r2SCAN run on Hf2ZrSeS5 (Cm, no. 8) finished: average high-frequency dielectric constant = 9.065, polarization-averaged long-wavelength refractive index = 3.011
r2SCAN+D3(BJ)-ATM run on Ag2Ga2SSe3 (C2, no. 5) (remark: doubtful) finished: average high-frequency dielectric constant = 7.314, polarization-averaged long-wavelength refractive index = 2.704
PBEsol run on YLu5WO12 (P1) finished: average high-frequency dielectric constant = 4.786, polarization-averaged long-wavelength refractive index = 2.188
r2SCAN run on Ba3SrHf2Se6S2 (C2, no. 5) finished: average high-frequency dielectric constant = 4.803, polarization-averaged long-wavelength refractive index = 2.192